{"compound": "CaF2", "space_group": "Fm-3m", "system": "P on Ca's site", "method": "r2SCAN", "remark": "this charge state isn't settled", "QTAIM charge of the P atom with the defect in the +3 charge state [e]": 4.04, "QTAIM charge of the P atom with the defect in the +1 charge state [e]": 2.32, "QTAIM charge of the P atom with the defect in the 0 charge state [e]": 1.59, "QTAIM charge of the P atom with the defect in the -1 charge state [e]": 0.69, "QTAIM charge of the P atom with the defect in the -2 charge state [e]": 0.07, "QTAIM charge of the P atom with the defect in the -3 charge state [e]": -0.69}
{"compound": "monoclinic HfO2", "space_group": "P2_1/c, monoclinic", "system": "phosphorus interstitial", "method": "r2SCAN", "QTAIM charge of the P atom with the defect in the +5 charge state [e]": 3.76, "QTAIM charge of the P atom with the defect in the +3 charge state [e]": 2.44, "QTAIM charge of the P atom with the defect in the +1 charge state [e]": 0.94, "QTAIM charge of the P atom with the defect in the -1 charge state [e]": -0.28, "QTAIM charge of the P atom with the defect in the -3 charge state [e]": -1.33}